Calculations on TaTiNb$_{4}$Mo$_{6}$ (Cmmm) ((1+1) SL) with r2SCAN yield an avg. distance from Ta to its 8 NNs of 2.782 Å.